Calculated properties

* gas-phase dissociative electron attachment e⁻ + Mg(vinyl)2 → Mg(vinyl)⁻ + C2H3: CCSD(T)//ωB97X-D3(BJ) (remark: not checked against measurements) E_th (thermochemical, 0 K) 2.07 eV
* gas-phase electron-impact dissociative ionization Al(allyl) + e⁻ → Al⁺ + allyl + 2e⁻: r2SCAN-D4//ωB97X-D3(BJ) (remark: not checked against measurements) E_th (thermochemical, 0 K) 8.72 eV
* reaction RuO2(OH)(g) + e⁻ → RuO2(g) + OH⁺(g) + 2e⁻: PBE0-D3(BJ)//ωB97X-D3(BJ) (remark: not checked against measurements) E_th (thermochemical, 0 K) 16.21 eV
* the gas-phase dissociative ionization e⁻ + ZrCl3(NEtMe) → ZrCl3 + NEtMe⁺ (rearranged) + 2 e⁻: B2GP-PLYP-D3(BJ)//ωB97X-D3(BJ) (remark: not checked against measurements) E_th (thermochemical, 0 K) 9.20 eV
* gas-phase dissociative electron attachment e⁻ + TiCp(NH2)2 → TiCp(NH2)⁻ + NH2: ωB97M-V//ωB97X-D3(BJ) (remark: not checked against measurements; a ground state's spin is unsure; spin-contaminated) E_th (thermochemical, 0 K) 3.86 eV
* gas-phase dissociative ionization e⁻ + Ta(OEt)5 → Ta(OEt)4 + OEt⁺ (rearranged) + 2 e⁻: r2SCAN-D4//ωB97X-D3(BJ) (remark: not checked against measurements) E_th (thermochemical, 0 K) 10.76 eV
* gas-phase ion-pair formation e⁻ + TeH(OEt) → TeH⁻ + OEt⁺ (rearranged) + e⁻: B2GP-PLYP-D3(BJ)//ωB97X-D3(BJ) (remark: not checked against measurements) E_th (thermochemical, 0 K) 6.37 eV
* gas-phase dissociative ionization e⁻ + Nb(NtBu)F → NbF + NtBu⁺ (rearranged) + 2 e⁻: B2GP-PLYP-D3(BJ)//ωB97X-D3(BJ) (remark: not checked against measurements) E_th (thermochemical, 0 K) 11.74 eV